First-principles data

* trigonal CaTlSbCl6 in P312, No. 149, (11-20) slab, film thickness 3.5 Å: hybrid DFT (HSE06) conduction band minimum below the vacuum level 3.93 eV
* rhombohedral ordered Cd0.6Zn0.4S0.4Te0.6 in R3m, No. 160, (11-20) slab, film thickness 8.5 Å: HSE12s conduction band minimum below the vacuum level 3.62 eV
* orthorhombic LaSO in Cmce, No. 64, (110) slab, film thickness 10.7 Å: DFT (r2SCAN) conduction band minimum below the vacuum level 1.60 eV
* MgCd2Se3 in Imm2, (010) surface, 19.2 Å film: HSEsol conduction band minimum below the vacuum level 4.33 eV
* orthorhombic AcBr2I in Cmcm, No. 63, (110) slab, film thickness 8.9 Å: HISS conduction band minimum below the vacuum level 2.75 eV
* tetragonal double perovskite Sr2ZnWO6, (100) slab, film thickness 11.1 Å: hybrid DFT (HSE06) conduction band minimum below the vacuum level 2.52 eV
* rhombohedral ordered Mg0.25Hg0.5Zn0.25Te in R3m, No. 160, (11-20) slab, film thickness 11.3 Å: HLE16 conduction band minimum below the vacuum level 5.08 eV
* trigonal Mn2NiO8 in P-3, No. 147, 2D form, 2-layer-thick film: rVV10 conduction band minimum below the vacuum level 7.36 eV
* tetragonal BaPb2F5I in P4/nmm, No. 129, (100) slab, film thickness 6.0 Å: HISS conduction band minimum below the vacuum level 2.97 eV
* orthorhombic Hg3SeTe2 in Imm2, No. 44, (010) slab, film thickness 13.6 Å: DFT (LDA) conduction band minimum below the vacuum level 4.90 eV
* YAlO3, (010)-oriented slab, around 11 Å in thickness, indices relative to the ordered structure's axes: vdW-DF3-opt1 conduction band minimum below the vacuum level 2.71 eV
* rhombohedral La2Se3 in R-3c, No. 167, (0001) slab, film thickness 9.8 Å: MS0 conduction band minimum below the vacuum level 4.23 eV
* rhombohedral SrIn2P2 in R-3m, No. 166, (11-20) slab, film thickness 8.2 Å: r2SCAN+D3(BJ)-ATM conduction band minimum below the vacuum level 2.92 eV
* Li2SrAsH in Cmcm, (100) surface, 8.4 Å film: SG4 conduction band minimum below the vacuum level 2.10 eV
* tetragonal PbB2Se4 in I422, No. 97, (100) slab, film thickness 3.7 Å: DFT (r2SCAN) conduction band minimum below the vacuum level 4.44 eV
* tetragonal Al2SiTe in I-42d, No. 122, (110) slab, film thickness 14.7 Å: HISS conduction band minimum below the vacuum level 4.30 eV
* UO2Br, sheet: hybrid DFT (HSE06) conduction band minimum below the vacuum level 5.57 eV
* monoclinic Sr2In2O5 in C2/m, No. 12, (100) slab, film thickness 9.6 Å: DFT-PBEsol conduction band minimum below the vacuum level 2.77 eV
* orthorhombic YAsS in Pnma, No. 62, (010) slab, film thickness 3.8 Å: DFT (LDA) conduction band minimum below the vacuum level 5.02 eV
* monoclinic ordered MgGe0.5Si0.5O3 in P2_1/c, No. 14, (010) slab, film thickness 7.6 Å: PBEsol+D3(BJ) conduction band minimum below the vacuum level 3.59 eV
* trigonal Ga3As2Sb in P31m, No. 157, (10-10) slab, film thickness 6.2 Å: DFT-PBEsol conduction band minimum below the vacuum level 4.56 eV
* monoclinic Ag2GeTe3 in Cc, No. 9, (010) slab, film thickness 6.7 Å: HSEsol+SOC conduction band minimum below the vacuum level 4.90 eV
* tetragonal ThNI in P4/nmm, No. 129, 2D form, 2-layer-thick film: rVV10 conduction band minimum below the vacuum level 3.40 eV
* NiF3, (11-20)-oriented slab, ~10 Å thick, outermost F replaced by Cl: WC conduction band minimum below the vacuum level 5.78 eV